Compound, Case, Method, Remark, Maximum magnetic entropy change for a field change of 5 T [J/(kg K)], Peak volumetric MCE entropy change (ΔB = 5 T) [mJ/(cm³ K)]
spinel ZnCr2Se4, "couplings: orders-hse06, transition: Curie, tesla: 5, scale: 1.44", classical Monte Carlo in a field (on HSE06's hand-scaled couplings and r2SCAN's moments), with the couplings times 1.44, 3.8, 21.2